DFT results

Task: estimate the PBEsol on rescaled r2SCAN geometries result for cleavage through a sheet of interstitial N in the (111) plane of Cu (Fm-3m) (4.52 N per nm² or 1 per 4 primitive cells of the plane, neutral cell, cut between atomic planes 2.06 Å apart) (remark: not checked against measurements).
Answer: change in the rigid work of separation per N atom (from the pure crystal's) -0.31 eV, peak traction (in rigid separation, estimated at r2SCAN's peak opening) 23.7 GPa and relative change in the peak traction (from the pure crystal's, estimated at r2SCAN's peak opening) -0.2 %

Q: What does PBEsol on rescaled r2SCAN geometries give for cleavage fracture along a (111) sheet of N_i defects in rhodium metal (Fm-3m, #225) (Γ_N = 4.0 nm⁻² (1 per 4 primitive 2D cells), cell charge q = 0, cleaved between atomic planes spaced by 2.19 Å) (remark: not checked against measurements; may be of another magnetic state)?
A: The change in the rigid work of separation per N atom (from the pure crystal's) is -1.82 eV, the peak traction (in rigid separation, estimated at r2SCAN's peak opening) is 32.5 GPa and the relative change in the peak traction (from the pure crystal's, estimated at r2SCAN's peak opening) is -14.1 %.

Q: What does RPBE on rescaled PBEsol geometries give for cleavage fracture along a (0001) sheet of N_i defects in cobalt (P6$_3$/mmc, #194) (Γ_N = 4.78 nm⁻² (1 per 4 primitive 2D cells), cell charge q = 0, cleaved between atomic planes spaced by 1.98 Å) (remark: not checked against measurements)?
A: The change in the rigid work of separation per N atom (from the pure crystal's) is -0.64 eV, the peak traction (in rigid separation, estimated at PBEsol's peak opening) is 29.9 GPa and the relative change in the peak traction (from the pure crystal's, estimated at PBEsol's peak opening) is 3.5 %.